First-principles data

Within DFT (LDA), the U2Co3Si(10-10) surface (P6_3/mmc) (13.1 Å film) is found to have a work function of 3.72 eV.

Within DFT-PBEsol, the Rb2KTcO4(100) surface (I-4) (6.3 Å film) is found to have a theoretical lowest direct bandgap of 0.507 eV.

A (100) film of Ni2AuZn (about 8 Å thick (on the ordered crystal's own axes), with Ag for the outermost Au) was studied in hybrid DFT (HSE06) (remark: doubtful: the run may have ended in a false, metastable or unconverged electronic or spin state), where its spin polarization near the Fermi level equals -8.65 %.

A Hf substitutional on Ba (Hf_Ba) in BaLaTi2O6 (P4/mmm) (1 in 4) was studied in DFT-PBEsol, where its ΔE_sub equals 4.70 eV.

Within TM, AgCd2GaSe4 (Cm) (remark: doubtful: it includes the strain energy of another functional's geometry) is found to have an E_f of -0.39 eV/atom.

Li3Ca3Zn5Sn (Imm2) was studied in DFT-PBEsol, where its atomic volume equals 20.3 Å³ per atom.

CaTiP2O8 (C2/m) was studied in DFT-PBEsol, where its theoretical largest Eg near the Fermi energy equals 2.386 eV and its theoretical highest occupied to lowest unoccupied eigenvalue gap equals 2.386 eV.

Within PET-OMat-S (machine-learned potential), Nb3MoRu2 (P4/mmm) (remark: without LO-TO splitting) is found to have a top zone-centre optical mode of 238 cm⁻¹.

Within PBEsol+DMFT, a Si substitutional on Pt (Si_Pt) in L10 CoPt (P4/mmm) (1 in 16) is found to have a largest persistent d-electron local moment in the paramagnet of 1.397 μB and a largest instantaneous d-shell magnetic moment of 1.845 μB.

Within SevenNet-0 (machine-learned potential), a Sn substitutional on Sb (Sn_Sb) in indium(III) antimonide (P3m1) (1 in 18) is found to have a ΔE_sub of 0.39 eV.

Within BLYP+D3, NaMg2AlSe4 (I-42m) (remark: doubtful: it includes the strain energy of another functional's geometry) is found to have an E_f of -1.48 eV/atom.

A neutral Rh-on-Ga antisite in Sc3Rh2PdGa3 (P31m) (27-atom cell, from the pure elements) was studied in DFT-PBEsol, where its defect formation energy equals 0.64 eV.

Within DFT-PBEsol, the CaLaPd4Ga2(11-20) surface (P-6m2) (8.7 Å film) is found to have a work function of 3.68 eV.

Neutral Cu on the Au site (Cu_Au) (site 3 of 3) in Ca6Au5Cu (C2/m) (36-atom cell, from the pure elements) was studied in DFT (r2SCAN), where its defect formation energy equals 1.62 eV.

Within BEEF-vdW, a W substitutional on Fe (W_Fe) in L12 FePd3 (Pm-3m) (1 in 8) is found to have a ΔE_sub of 0.45 eV.

Within DFT (r2SCAN), a two-dimensional (2D) nanosheet of TaWO4 (Cm) (2 layers) is found to have a mean density of states in a window of roughly ±0.2 eV centred on EF of 0.325 states/eV per atom.

Within r2SCAN+D3(BJ), MoW3ReS9Te (Cm) is found to have a ρ of 7.325 g/cm³, a mean NN distance of 2.414 angstrom, a unit-cell edge length a of 18.05 angstrom, a unit-cell edge length b of 3.235 angstrom, a c of 9.734 angstrom and a cell angle beta (conventional cell) of 94.25 °.

Within r2SCAN+D3(BJ), a neutral O vacancy (site 4 of 4) in CdZn6O7 (Imm2) (28-atom cell, from the pure elements) is found to have a defect formation energy of 3.02 eV.

ZrNbMn4 (P-3m1) was studied in MS1 (remark: doubtful), where its net magnetization equals 1.22 μ_B/atom.

Within DFT-PBEsol, RhAgTe4 (P2/m) is found to have a mean density of states in a window of roughly ±0.4 eV centred on EF of 0.412 states/eV per atom.

Within PBEsol+SOC, a neutral Ga vacancy (V_Ga) (site 1 of 4) in CdGa5Al5O16 (Cm) (27-atom cell) is found to have a theoretical largest Eg near the Fermi energy of 2.309 eV and a theoretical highest occupied to lowest unoccupied eigenvalue gap of 0.000 eV.

Within DFT-PBEsol, Zn6SiGe2O12 (P1) is found to have an ε(0) of 8.2.

the Ti2PtCuAl2(11-20) surface (P-6m2) (8.7 Å film) was studied in EAM (force field), where its surface energy γ equals 1.25 J m-2.

A neutral Ca-on-Zn antisite (7-fold site) in Ca2Zn6Si3 (P31m) (33-atom cell, from the pure elements) was studied in SG4 (remark: doubtful: it includes the strain energy of another functional's geometry), where its defect formation energy equals 0.75 eV.